According to r²SCAN+rVV10//rev-vdW-DF2, RhO(CH2CHCH2) on Rh(211) (remark: the same calculation in rev-vdW-DF2 missed its lab check; the slab's lower magnetic state isn't used) has a formation energy relative to Rh(s), CH4(g), H2O(g) and H2(g) of 2.00 eV.